First-principles data

disordered RuO$_2$ layer on Ru(0001), with 3.8 OH per nm² (a model of ruthenium's native oxide), H2O adsorbed on a full inhibitor layer of (dimethylamino)trimethylsilane (bound by SiMe3(NMe2) + H* → SiC3H9* + C2H7N; 2.5 per nm²), 1.57 nm² cell by r2SCAN+rVV10 (remark: one patch of a glass that a learned potential made) => shortest distance from the molecule's O to the surface's Ru 2.13 Å, shortest distance from the molecule's H to the surface's O 1.49 Å, Δd$_{max}$(O–H)/d$_0$ upon adsorption 6 %, Bader net charge of the adsorbate 0.11 e